Computed values

With r²SCAN+U (U by linear response), we obtain for MnLi<sub>2</sub>N<sub>2</sub> (I-4) (element: Mn) a band gap by r2SCAN with its own U alone of 0.12 eV.